The (0001) surface of NaCaPt6Au2B2 (space group P6/mmm) (slab: large) was studied in r2SCAN meta-GGA, where its meta-GGA (r2SCAN) adsorption energy for *H equals -0.49 eV, its meta-GGA (r2SCAN) adsorption energy for *S equals -1.36 eV and its difference in adsorption energies (H minus S) at the r²SCAN level equals 0.86 eV.
Within r2SCAN meta-GGA, the (131) face of yttrium nickel silicide (YNiSi₃) (space group Cmmm) (slab: large) is found to have a meta-GGA (r2SCAN) adsorption energy for *H of -0.28 eV, a meta-GGA (r2SCAN) adsorption energy for *S of -2.21 eV and a difference in adsorption energies (H minus S) at the r²SCAN level of 1.92 eV.